Calculated properties

## Pb8S5SeTe2 (P2/m), neutral vacancy on the Pb sublattice (next to 3 S, 2 Se and 1 Te), calculated in a cell of 32 atoms
r2SCAN meta-GGA results
average nearest-neighbor outward relaxation at the defect site: 0.061 angstrom
displacement d_max of the most displaced host atom: 0.336 angstrom

## Br6HfV (P-31m), neutral Hf self-interstitial, calculated in a cell of 24 atoms
r2SCAN+D3(BJ) results
total spin magnetic moment of the cell: 9.001 μB
largest single-site spin moment (m_max): 2.484 μB

## LiMoS2 (P-1), neutral S vacancy (site 2 of 4), 32-atom cell
r2SCAN meta-GGA results
average nearest-neighbor outward relaxation at the defect site: -0.001 angstrom
displacement d_max of the most displaced host atom: 0.101 angstrom

## Ti8CdCu3 (C2/m)
PET-MAD-S 1.6 (machine-learned potential) results
remark: doubtful: the cell and its end members may not have kept one structure
ΔE_mix vs. I4/mmm Ti2Cu and I4/mmm Ti2Cd: 42.21 meV/atom

## OSc3 (R-3c)
r2SCAN meta-GGA results
cell length a: 5.640 angstrom
lattice parameter c: 15.49 angstrom

## S2SeTe2Zn5 (Cm), neutral vacancy on the S sublattice (site 1 of 2), calculated in a cell of 30 atoms
HSE06 hybrid DFT results
average nearest-neighbor outward relaxation at the defect site: -0.053 angstrom
displacement d_max of the most displaced host atom: 1.014 angstrom

## rock-salt NV
v2-sregTM results
reflectance R at λ = 589 nm: 80.64 %
optical constant n at 589 nm: 0.795
imaginary refractive index (589 nm): 3.634
optical constant n at 193 nm: 2.019
imaginary refractive index (193 nm): 2.359

## MnFe2Ni3 (Amm2)
BLYP results
magnetic moment per atom: 1.54 μB/atom

## Rh4ScZnZr2 (R-3m), Hg-on-Zn substitution, 1 of 4 replaced
N12 results
density of states within about 0.4 eV of the Fermi energy: 0.592 states/eV per atom

## La2IrPd3Ga4 (P-4m2), neutral Pd-on-La antisite, 30-atom cell
HSE06 hybrid DFT results
density of states within about 0.4 eV of the Fermi energy: 0.455 states/eV per atom

## CsC2N5 (C2/c), (001) surface, 9.0 Å film
HSE06 hybrid DFT results
calculated direct band gap: 5.966 eV

## IrPtW2 (110) surface (P4/mmm), 7.7 Å thick
r2SCAN+rVV10+SOC results
density of states within about 0.2 eV of the Fermi energy: 0.651 states/eV per atom

## Al3Ga3InP7 (R3m), neutral vacancy on the Ga sublattice (site 2 of 3), calculated in a cell of 42 atoms
DFT-LDA results
remark: doubtful
total spin magnetic moment of the cell: 0.985 μB

## B2Cr (P63/mmc), neutral vacancy on the B sublattice (site 2 of 3), 48-atom cell, B-rich growth conditions
HSE06 hybrid DFT results
remark: doubtful: it includes the strain energy of another functional's geometry
formation energy: 1.58 eV

## AgSrZn (P-62m)
r2SCAN meta-GGA results
cell length a: 7.566 angstrom
lattice parameter c: 4.480 angstrom
ρ_calc: 5.851 g/cm^3
nearest-neighbor distance averaged over all atoms: 2.964 angstrom
mean interatomic distance between silver and its 9 nearest neighbouring atoms: 3.065 angstrom

## C3GaNb2Ti2 (P63/mmc)
WC results
density of states within about 0.4 eV of the Fermi energy: 0.454 states/eV per atom

## Hg3Te5Zn2 (11-20) surface (R3m), 6.7 Å thick
N12 results
electron affinity (EA): 3.73 eV

## CoNbRu, (11-20)-oriented film, thickness ~8 Å, Al replacing the outermost Co atoms
DFT (PBEsol) results
density of states within about 0.2 eV of the Fermi energy: 0.726 states/eV per atom

## Ca2MgRh3, (10-10)-oriented film, thickness ≈ 10 Å, indices referred to the ordered cell
HSE06 hybrid DFT results
calculated energy band gap: 0.00 eV

## PtNi8 (I4/mmm), (100) surface, 3.7 Å film
PBEsol+DMFT results
max. long-lived d moment (PM state): 0.676 μB
max. d-shell μ_inst: 1.044 μB
quasiparticle mass renormalisation: 3.835

## C6Hf3NbTa2 (P-1), neutral vacancy on the Hf sublattice (site 1 of 2), calculated in a cell of 24 atoms
OFR2 results
density of states within about 0.4 eV of the Fermi energy: 0.224 states/eV per atom

## Se5Te (C2), neutral Te self-interstitial, 36-atom cell, Te-rich growth conditions
vdW-DF-cx results
remark: doubtful: it includes the strain energy of another functional's geometry
formation energy: 2.67 eV

## AgIn2Ni2, (0001)-oriented film, slab thickness of about 10 Å, indexed in the ordered cell, In atoms nearest the surface replaced with Bi
HSEsol+SOC results
density of states within about 0.2 eV of the Fermi energy: 0.377 states/eV per atom

## Ge2Nb2Ni (100) surface (C2/m), 17.1 Å thick
HSE12s results
remark: doubtful: it includes the strain energy of another functional's geometry
surface energy γ: 2.07 J m⁻²

## AsNi5Si (P4/mmm)
vdW-DF results
density of states within about 0.4 eV of the Fermi energy: 0.530 states/eV per atom

## BBe2FO3 (R-3c), N-on-O substitution, 1 of 18 replaced
r2SCAN+D3(BJ) results
total spin magnetic moment of the cell: 1 μB
largest single-site spin moment (m_max): 0.493 μB

## Co3NiPd (R3m)
DFT (PBEsol) results
volume per atom: 11.4 Å3/atom

## Al2CaSi2 (P63/mmc), Ge-on-Si substitution, 1 of 12 replaced
r2SCAN+SOC results
substitutional energy: -0.30 eV

## Ga2N2Nb5Ta (Amm2)
DFT (PBEsol) results
density of states within about 0.4 eV of the Fermi energy: 0.469 states/eV per atom
polycrystalline shear modulus in the Voigt-Reuss-Hill approximation: 103.3 GPa
modulus of elasticity (Hill average): 268.7 GPa
highest zone-center phonon frequency of the computed cell: 608.3 1/cm
ΔE_mix vs. Cmcm Ta3GaN and Cmcm Nb3GaN: -2.933 meV/atom
VRH Poisson's ratio: 0.301

## Ag7Pt3 (Pmm2)
EAM (force field) results
remark: without LO-TO splitting
highest optical phonon frequency at Γ: 186 1/cm

## Ga2Ni3Y (P6/mmm), Sc-on-Y substitution (6-fold site), 1 of 6 replaced
HISS results
density of states within about 0.4 eV of the Fermi energy: 0.385 states/eV per atom

## Sc6GeSe2S3 (C2/m), neutral Se vacancy, 36-atom cell
r2SCAN meta-GGA results
average nearest-neighbor outward relaxation at the defect site: -0.002 angstrom
displacement d_max of the most displaced host atom: 0.054 angstrom